Calculated properties

Formula, Space group, Theory, Interband ε2 (3 eV), Interband ε2 (5 eV)
ScZrS3, No. 11, DFT (r2SCAN), 6.9, 7.3